{"compound": "Mo(CH3NCH2)(N(CH3)2) surface species on Mo(110)", "method": "RPBE//rev-vdW-DF2", "remark": "the same calculation in rev-vdW-DF2 missed its lab check", "E_f (vs. Mo(s), CH4(g), NH3(g), H2(g)) [eV]": 4.12}
{"compound": "O-site N dopant in amorphous InGaZnO (In/Ga/Zn = 2/2/1)", "system": "at an O site originally bonded to In at 2.04 Å, In at 2.06 Å, In at 2.07 Å, Fermi level at the conduction band minimum, against ½N2 and ½O2", "method": "HISS", "remark": "a learned potential made the glass; not checked against measurements, and a related check on crystals missed; one site in one model", "energy of formation for charge state +1 [eV]": 6.46, "energy of formation for charge state -1 [eV]": 3.57}
{"compound": "Al(acac)Cl adsorbed on Al/Sc-terminated Al3Sc(111)", "system": "acac: acetylacetonate", "method": "optB88-vdW//rev-vdW-DF2", "remark": "the same calculation in rev-vdW-DF2 missed its lab check; some starts fell apart, so it may be short-lived", "formation energy relative to Al(s), CH4(g), H2O(g), HCl(g) and H2(g) [eV]": 0.75}
{"compound": "an interstitial N2 molecule in amorphous Ga-Zn oxide (Ga:Zn = 1:5)", "system": "at a site beside a void where it rests at charge 0 as an N2 molecule, with N bonded to no metal, and N bonded to Zn at 2.45 Å, Fermi level at the conduction band minimum, against N2 gas", "method": "HISS", "remark": "a learned potential made the glass; not checked against measurements; without dispersion; one site in one model", "energy of formation for charge state 0 [eV]": 0.46}
{"compound": "O-site N in amorphous In-Ga mixed oxide ([In]:[Ga] = 1:1)", "system": "at an O site originally bonded to Ga at 1.88 Å, Ga at 1.90 Å, In at 2.18 Å, Fermi level at the conduction band minimum, against ½N2 and ½O2", "method": "DD-PBE0", "remark": "a learned potential made the glass; not checked against measurements, and a related check on crystals missed; one site in one model; may include the glass's own relaxation", "energy of formation for charge state +1 [eV]": 5.17, "energy of formation for charge state -1 [eV]": 3.13}
{"compound": "vacant O site near the interface of the HfO2/SiO2 stack on the (110) face of Si", "system": "1.0 Å into the amorphous SiO2 from interface 2, the first interface of SiO2 with HfO2, at a site bonded to 2 Hf + 1 Si, Fermi level at the VBM of Si, against O2 molecules", "method": "HSE06", "remark": "one site in one model; not checked against measurements", "formation energy for a defect charge of +1 [eV]": 5.67, "formation energy for a defect charge of 0 [eV]": 5.30}
{"compound": "RhO(CH2CHCH2) on Rh(211)", "method": "RPBE//rev-vdW-DF2", "remark": "the same calculation in rev-vdW-DF2 missed its lab check", "E_f (vs. Rh(s), CH4(g), H2O(g), H2(g)) [eV]": 3.61}
{"compound": "SiH2N(C(CH3)(NCH3))(CH3) adsorbed at the (10-15) facet of Ru", "method": "rev-vdW-DF2", "remark": "this method missed its lab check; some starts fell apart, so it may be short-lived", "formation energy w.r.t. CH4(g) + NH3(g) + SiH4(g) + H2(g) [eV]": -0.07}
{"compound": "F on O's site in amorphous InGaZnO4 of low density (5.53 g/cm³)", "system": "at an O site originally bonded to Ga at 1.85 Å, Zn at 1.87 Å, Zn at 1.97 Å, Fermi level at the conduction band minimum, against ½F2 and ½O2", "method": "HSE06", "remark": "a learned potential made the glass; not checked against measurements; one site in one model", "energy of formation for charge state +1 [eV]": -1.38}
{"compound": "Ti(CH3NCH2)(N(CH3)2)2Cp adsorbed on Al-terminated γ-TiAl(110)", "method": "optB88-vdW//rev-vdW-DF2", "remark": "the same calculation in rev-vdW-DF2 missed its lab check", "E_f (vs. Ti(s), CH4(g), NH3(g), H2(g)) [eV]": 8.22}
{"compound": "O-site F in amorphous Ga-Zn mixed oxide ([Ga]:[Zn] = 1:1)", "system": "at an O site originally bonded to Ga at 1.80 Å, Zn at 1.85 Å, Zn at 1.96 Å, Fermi level at the conduction band minimum, against ½F2 and ½O2", "method": "r2SCAN", "remark": "a learned potential made the glass; not checked against measurements; one site in one model; includes a lasting rearrangement of the glass", "energy of formation for charge state +1 [eV]": -0.38}
{"compound": "O-site F in amorphous In-Ga mixed oxide ([In]:[Ga] = 1:5)", "system": "at an O site originally bonded to Ga at 1.83 Å, Ga at 1.85 Å, In at 2.13 Å, Fermi level at the conduction band minimum, against ½F2 and ½O2", "method": "HSE06", "remark": "a learned potential made the glass; not checked against measurements; one site in one model; the ion has left its site, so it's more like an interstitial near a neutral vacancy", "energy of formation for charge state -1 [eV]": 0.91}
{"compound": "star-C4 adsorbed on Si-terminated TaSi2(10-12)", "system": "star-C4: three bare carbon atoms around a fourth", "method": "optB88-vdW//rev-vdW-DF2", "remark": "the same calculation in rev-vdW-DF2 missed its lab check", "E_f (vs. CH4(g), H2(g)) [eV]": 5.89}
{"compound": "N on O's site in amorphous In-Ga-Zn oxide (In:Ga:Zn = 4:2:3)", "system": "at an O site originally bonded to Zn at 2.08 Å, In at 2.11 Å, In at 2.18 Å, In at 2.21 Å, Fermi level at the conduction band minimum, against ½N2 and ½O2", "method": "r2SCAN", "remark": "a learned potential made the glass; not checked against measurements, and a related check on crystals missed; a single hole may be bound too weakly; one site in one model", "energy of formation for charge state 0 [eV]": 4.85}
{"compound": "a-In-Ga-Zn-O (In:Ga:Zn = 10:1:1) containing an O_i defect", "system": "at a site where it rests at charge 0 as a peroxide ion, with O bonded to Ga at 1.87 Å, In at 2.24 Å, and O bonded to In at 2.21 Å, In at 2.30 Å, Fermi level at the conduction band minimum, against ½O2", "method": "HSE06 (relaxed in HSE06)", "remark": "a learned potential made the glass; not checked against measurements, and a related check on crystals missed; one site in one model", "energy of formation for charge state 0 [eV]": 0.89, "energy of formation for charge state -1 [eV]": 1.24, "energy of formation for charge state -2 [eV]": 0.20}
{"compound": "near-interfacial H_i defect in an a-ZrO2/a-SiO2 stack", "system": "0.8 Å into the amorphous SiO2 from interface 1, bonded to 1 O at charge +1, bonded to 1 Zr at charge -1, Fermi level at the VBM of amorphous ZrO2, against H2 molecules", "method": "r2SCAN", "remark": "one site in one model; includes a wider rearrangement of the stack; not converged with the cell's size; not checked against measurements", "formation energy for a defect charge of -1 [eV]": 3.29}
{"compound": "SiF2N(CH3)2 adsorbed on Si-terminated MnP-type RhSi(011) (axes b < a < c)", "method": "optB88-vdW//rev-vdW-DF2", "remark": "the same calculation in rev-vdW-DF2 missed its lab check", "E_form relative to CH4, NH3, SiH4, HF and H2 gases [eV]": -3.36}
{"compound": "Cu(cyclo[CCHCHCHCH])(P(CH3)3) adsorbed on Cu(111)", "method": "r²SCAN+rVV10//rev-vdW-DF2", "remark": "the same calculation in rev-vdW-DF2 missed its lab check", "E_f (vs. Cu(s), CH4(g), PH3(g), H2(g)) [eV]": 6.67}
{"compound": "H interstitial near the o-HfO2(100)/a-SiO2 interface", "system": "0.8 Å into the amorphous SiO2 from interface 2, bonded to 1 O at charge +1, bonded to 2 Hf at charge -1, Fermi level at the VBM of orthorhombic HfO2, against H2 molecules", "method": "HISS", "remark": "one site in one model; its depth differs with its charge; not checked against measurements", "formation energy for a defect charge of -1 [eV]": 6.19}
{"compound": "AlH on Co(0001)", "method": "RPBE//rev-vdW-DF2", "remark": "the same calculation in rev-vdW-DF2 missed its lab check", "formation energy using bulk aluminum and the gas-phase H2 molecule as references [eV]": -0.48}
{"compound": "CH2CH on the Al-terminated (110) surface of Al3Ta", "method": "r²SCAN+rVV10//rev-vdW-DF2", "remark": "the same calculation in rev-vdW-DF2 missed its lab check", "E_f (vs. CH4(g), H2(g)) [eV]": 2.46}
{"compound": "chain-C6 adsorbed on Co/Si-terminated CoSi(100)", "system": "chain-C6: a chain of bare carbon atoms", "method": "RPBE//rev-vdW-DF2", "remark": "the same calculation in rev-vdW-DF2 missed its lab check", "E_f (vs. CH4(g), H2(g)) [eV]": 12.86}
{"compound": "O-site F dopant in amorphous InGaZnO (In/Ga/Zn = 1/1/2)", "system": "at an O site originally bonded to Zn at 1.97 Å, In at 2.12 Å, In at 2.17 Å, In at 2.30 Å, Fermi level at the conduction band minimum, against ½F2 and ½O2", "method": "DD-PBE0", "remark": "a learned potential made the glass; not checked against measurements; one site in one model; includes a lasting rearrangement of the glass", "energy of formation for charge state -1 [eV]": -0.62}
{"compound": "O-site F in amorphous In-Zn mixed oxide ([In]:[Zn] = 5:1)", "system": "at an O site originally bonded to In at 2.10 Å, In at 2.11 Å, In at 2.15 Å, Fermi level at the conduction band minimum, against ½F2 and ½O2", "method": "HSE06", "remark": "a learned potential made the glass; not checked against measurements; one site in one model; may include the glass's own relaxation", "energy of formation for charge state +1 [eV]": -1.61}